According to r²SCAN+rVV10, K₂TeBr₂Cl₄ (space group I4/m, No. 87) has a density of 3.17 g cm⁻³, a signed distance to the hull of all other phases (positive above) of 4 meV atom⁻¹ and a cohesive energy (E_coh) of 2.79 eV per atom.
At the r²SCAN+rVV10 level, AgPbOBr (space group P4/nmm, No. 129) shows a static dielectric constant κ of 13.5.
At the r²SCAN+rVV10, averaged at 300 K level, spinel HgAl₂Se₄ shows an average hole effective mass of 0.55 mₑ.
Measurements on SnTe (Fm-3m) find a formation enthalpy of -61.3 kJ/mol (298 K). According to r²SCAN, SnTe (space group R-3m) has an E_f of -0.26 eV per atom.